formula & space group & functional & remark & electron band mass [mₑ] \\
\hline
tetragonal CaPbMo$_{2}$O$_{8}$ & I$\bar{4}$ & LDA & - & 1.94 \\
triclinic Hg$_{2}$MnZnS$_{2}$Se$_{2}$ & P1 & r²SCAN+rVV10 & - & 0.11 \\
monoclinic AlGaTa$_{2}$O$_{8}$ & Cm & PBEsol & doubtful & 1.33 \\
hexagonal RbAgTe & P$\bar{6}$m2 & PBEsol & - & 0.06 \\
Mg3Mn2HgS6 & P3m1 & r2SCAN & not the ground state & 0.33 \\
tetragonal LiBTiO$_{4}$ & I$\bar{4}$ & r2SCAN & - & 3.19 \\
AlB4N5 & I-4m2 & r2SCAN & - & 0.49 \\
rhombohedral BaSrBiTaO$_{6}$ & R3 & optB88-vdW & - & 0.56 \\
Rb2PbSb2 & Ibam & PBEsol & doubtful: the gap is so narrow that the bands may be inverted & 1.06 \\
LiSbTe2 & R-3m & r2SCAN & - & 0.17 \\
Li4SSe & R-3m & EV93 & - & 0.41 \\
monoclinic Cs$_{2}$CdZn$_{2}$O$_{4}$ & C2/m & LDA & - & 0.32 \\
trigonal YHgO$_{6}$I & P312 & r²SCAN+D3(BJ) & - & 0.44 \\
orthorhombic MgGaAsO & Pca2$_{1}$ & LDA & - & 0.14 \\
tetragonal BaZnSi$_{2}$N$_{4}$ & I$\bar{4}$ & PBEsol & - & 0.30 \\
triclinic Al$_{4}$SeS$_{3}$H$_{4}$ & P1 & r²SCAN+D3(BJ) & doubtful & 0.78 \\
monoclinic SrCaNBr & P2/m & LDA & doubtful & 0.53 \\
rhombohedral Sc$_{3}$AlO$_{6}$ & R$\bar{3}$ & r2SCAN & - & 2.82 \\
LiAlSe2 & P-4m2 & PBEsol & - & 0.21 \\
Cd2HgZnS4 & R3m & PBEsol & - & 0.08 \\
monoclinic BeZnSi$_{2}$Sb$_{2}$P$_{2}$ & C2 & WC & doubtful & 0.32 \\
VWO5 & P4/n & r²SCAN+D3(BJ) & doubtful & 1.32 \\
Cu3AlGa2O6 & C2/m & HISS & - & 0.57 \\
rhombohedral Ca$_{2}$LaTaO$_{6}$ & R$\bar{3}$ & r2SCAN & - & 0.79 \\
HgHfF6 & R-3 & r2SCAN & doubtful: it relaxed to a cell whose proportions differ from the given one's by over 8% & 0.75 \\
RbK2InCl4 & P2/m & MVS & - & 0.72 \\
tetragonal Cs$_{2}$PoBr$_{5}$Cl & I4mm & r2SCAN & - & 0.50 \\
SrCa3Au2Sb2 & P-4m2 & PBEsol & doubtful: the gap is so narrow that the bands may be inverted & 0.28 \\
monoclinic Pb$_{3}$SnSSe$_{3}$ & Cm & r2SCAN & doubtful & 0.22 \\
Ca2ZnF6 & P-3m1 & mBEEF & - & 0.58 \\
rhombohedral CaZrO$_{3}$ & R$\bar{3}$ & r2SCAN & - & 1.95 \\
triclinic Ag$_{2}$InScSe$_{3}$S & P1 & LDA & - & 0.27 \\